[HSE06 on r2SCAN geometries] amorphous Ga-Zn oxide (Ga:Zn = 1:2), Zn atom (bonded to 4 O at 1.96 to 2.00 Å), defect-free, quenched sample 6 (remark: such values missed their lab check; a learned potential made the glass): quadrupole coupling C_Q of ⁶⁷Zn = -11.1 MHz
[HSE06 on r2SCAN geometries] amorphous In-Ga-Zn-O (In:Ga:Zn = 3:1:1), Zn atom (bonded to 4 O; 3.73 Å from the defect) at an O vacancy with one H 3.9 Å away (charge -1; as H on metal; the missing O was bonded to 2 In and 1 Zn; the metals nearest to the vacant site are Ga at 1.1 Å, Zn at 1.8 Å, Zn at 2.0 Å, In at 3.3 Å and Zn at 3.4 Å) (remark: such values missed their lab check; a learned potential made the glass; it may ionize in a larger cell; metals trap two of the electrons, and in HSE06 such forms are almost never as stable as charge +1): quadrupole coupling C_Q of ⁶⁷Zn = -18.2 MHz
[DFT-r2SCAN] amorphous ternary oxide containing gallium and zinc in a mole ratio of 1 to 1, Zn atom (bonded to 4 O at 1.92 to 2.13 Å), quenched, defect-free, sample ID 6 (remark: such values missed their lab check; a learned potential made the glass): quadrupole coupling C_Q of ⁶⁷Zn = 31.7 MHz, field-gradient asymmetry η = 0.36
[DFT-r2SCAN] amorphous ternary oxide containing indium and zinc in a mole ratio of 1 to 2, Zn atom (bonded to 4 O; 3.41 Å from the defect) at interstitial H (charge -1; as H on metal; nearest metals Zn at 1.7 Å, In at 2.0 Å, Zn at 2.7 Å, In at 2.8 Å and Zn at 2.9 Å) (remark: such values missed their lab check; a learned potential made the glass; usually not the lowest form at this charge; includes a lasting rearrangement of the glass): quadrupole coupling C_Q of ⁶⁷Zn = -23.3 MHz, field-gradient asymmetry η = 0.69
[DFT-r2SCAN] amorphous In-Ga-Zn-O (In:Ga:Zn = 2:1:3), Zn atom (bonded to 4 O; to 5 O without the defect; 2.16 Å from the defect) at an O vacancy (charge 0; the missing O was bonded to 1 In and 3 Zn; nearest metals In at 1.4 Å, Zn at 1.9 Å, Zn at 2.0 Å, Zn at 2.2 Å and Zn at 3.2 Å) (remark: such values missed their lab check; a learned potential made the glass): quadrupole coupling C_Q of ⁶⁷Zn = -23.9 MHz, field-gradient asymmetry η = 0.77
[HSE06 on r2SCAN geometries] amorphous ternary oxide containing indium and zinc in a mole ratio of 1 to 5, Zn atom (bonded to 4 O; 2.54 Å from the defect) at interstitial H (charge +1; as a hydroxyl; nearest metals Zn at 2.3 Å, Zn at 2.4 Å, Zn at 2.5 Å, Zn at 2.5 Å and Zn at 2.8 Å) (remark: such values missed their lab check; a learned potential made the glass): quadrupole coupling C_Q of ⁶⁷Zn = 20.0 MHz
[HSE06 on r2SCAN geometries] amorphous In-Ga-Zn-O (In:Ga:Zn = 5:1:3), Zn atom (bonded to 5 O; 3.49 Å from the defect) at an O vacancy (charge 0; the missing O was bonded to 2 In and 2 Zn; nearest metals Zn at 1.5 Å, In at 1.9 Å, In at 2.0 Å, Zn at 2.9 Å and Zn at 3.5 Å) (remark: such values missed their lab check; a learned potential made the glass; the structure isn't a minimum in HSE06): quadrupole coupling C_Q of ⁶⁷Zn = 18.6 MHz
[DFT-r2SCAN] amorphous ternary oxide containing indium and zinc in a mole ratio of 5 to 1, Zn atom (with a share of the trapped electrons; neighbours O at 1.94, 1.97 and 2.01 Å; nearest metal In at 2.88 Å; 4.53 Å from the defect) at interstitial H (charge -1; as a hydroxyl; nearest metals Zn at 2.5 Å, In at 2.7 Å, In at 2.9 Å, In at 2.9 Å and In at 3.1 Å) (remark: such values missed their lab check; a learned potential made the glass; it may ionize in a larger cell; metals trap two of the electrons, and in HSE06 such forms are almost never as stable as charge +1; includes a lasting rearrangement of the glass; the sign means little, as η is near 1): quadrupole coupling C_Q of ⁶⁷Zn = 23.1 MHz, field-gradient asymmetry η = 0.99
[HSE06 on r2SCAN geometries] amorphous Ga-Zn oxide (Ga:Zn = 2:1), Zn atom (bonded to 4 O; 3.44 Å from the defect) at an O vacancy holding one H (charge -1; as H on metal; the missing O was bonded to 3 Ga; nearest metals Ga at 1.5 Å, Ga at 2.0 Å, Zn at 2.7 Å, Ga at 2.8 Å and Zn at 3.4 Å) (remark: such values missed their lab check; a learned potential made the glass; metals trap two of the electrons): quadrupole coupling C_Q of ⁶⁷Zn = -30.2 MHz
[HSE06 on r2SCAN geometries] amorphous ternary oxide containing gallium and zinc in a mole ratio of 1 to 5, Zn atom (bonded to 5 O; to 4 O without the defect; 2.41 Å from the defect) at interstitial H (charge -1; as a hydroxyl; nearest metals Zn at 2.4 Å, Zn at 2.5 Å, Zn at 2.6 Å, Zn at 2.6 Å and Zn at 2.8 Å) (remark: such values missed their lab check; a learned potential made the glass; it may ionize in a larger cell; metals trap two of the electrons, and in HSE06 such forms are almost never as stable as charge +1; includes a lasting rearrangement of the glass): quadrupole coupling C_Q of ⁶⁷Zn = -16.1 MHz
[DFT-r2SCAN] amorphous ternary oxide containing indium and zinc in a mole ratio of 1 to 3, Zn atom (bonded to 4 O; 2.45 Å from the defect) at an O vacancy with one H 3.9 Å away (charge -1; as H on metal; the missing O was bonded to 1 In and 3 Zn; the metals nearest to the vacant site are Zn at 1.5 Å, Zn at 1.7 Å, Zn at 1.8 Å, Zn at 2.6 Å and Zn at 2.9 Å) (remark: such values missed their lab check; a learned potential made the glass; metals trap two of the electrons, and in HSE06 such forms are almost never as stable as charge +1): quadrupole coupling C_Q of ⁶⁷Zn = 10.4 MHz, field-gradient asymmetry η = 0.10
[DFT-r2SCAN] amorphous In-Ga-Zn-O (In:Ga:Zn = 1:3:6), Zn atom (bonded to 4 O at 1.92 to 2.04 Å), quenched, defect-free, sample ID 6 (remark: such values missed their lab check; a learned potential made the glass): quadrupole coupling C_Q of ⁶⁷Zn = 27.6 MHz, field-gradient asymmetry η = 0.53